Calculated properties

We ran PBEsol on GeSe₂O₆ (space group P2₁/c) and found that its average volume per atom is 14.0 A^3/atom. When Sc₂NiZn (space group P4/mmm) is calculated with BEEF-vdW, the average volume per atom is 17.5 A^3/atom. We ran PBEsol on tetragonal SrHfO₃ (+1.5% biaxial strain in the (100) plane) and found that its average volume per atom is 13.8 A^3/atom. We ran HSE06 on Mo6B3C (space group Amm2) and found that its average volume per atom is 11.0 A^3/atom.